Simulation summary

crystal, space group, method, electron band mass [m_e]
AgLaP₄O₁₂, P2₁/c, DFT (r2SCAN), 0.65
RuCdRbBr₆, C2, r2SCAN+rVV10, 25.00
AcSeI, P4/nmm, r2SCAN+rVV10, 0.55
BiSeBr, Pnma, r2SCAN+rVV10, 0.37
Pb2O3, Cmcm, r2SCAN+rVV10, 0.53
Ga₂MnSe₂S₂, C2, DFT (r2SCAN), 1.50
RhNiF₄, P1̄, r2SCAN+U, 2.80
CrMgLi₂F₆, P1, r2SCAN+U, 19.00
K2HoScS4, P2/m, DFT (r2SCAN), 0.78
C₂₄H₂₂O₁₂P₄Rb₂, P1̄, r2SCAN+rVV10, 9.40
UVF6, Fm-3m, r2SCAN+U, 24.00
ordered K₁.₅Na₀.₅RuO₄, C2/c, DFT (r2SCAN), 37.00
Cs2MnI4, P21/m, r2SCAN+U+rVV10, 15.00
Mn₃Li₂I₈, R3̄m, r2SCAN+U+rVV10, 1.90
HfGaCuSe₃, Cmcm, DFT (r2SCAN), 0.53
FeLaSrO₄, I4mm, r2SCAN+U, 8.50
CsH₃P₂O₆, P1̄, DFT (r2SCAN), 1.60
HgTl₂Cl₂F₂, I4/mmm, r2SCAN+rVV10, 0.43
strontium orthotellurate, P1̄, DFT (r2SCAN), 0.54
potassium ferrate(V), Pnma, r2SCAN+U, 18.00
CrZnKTe₃, P2₁/m, r2SCAN+rVV10, 0.56
chromium selenide bromide, P3m1, r2SCAN+rVV10, 0.96
NaBa₄CuO₁₀C₂, I4̄2m, DFT (r2SCAN), 1.40
BaBiVO5, P-1, DFT (r2SCAN), 3.60
Tc₂AgLiO₈, P3̄m1, DFT (r2SCAN), 4.40
CaPdP₂O₈, P3̄, DFT (r2SCAN), 11.00
HoTbCl₃, C2/m, r2SCAN+rVV10, 1.50
PbCs₂BrCl₃, I4mm, r2SCAN+rVV10, 0.40
C15H10CsNO4, P21, r2SCAN+rVV10, 19.00
Ta₂CrBa₃O₉, C2/m, r2SCAN+U, 1.60
Cs2Au2SnS4, Fddd, r2SCAN+rVV10, 0.44
ErDySm₂N₄, P2/m, DFT (r2SCAN), 0.17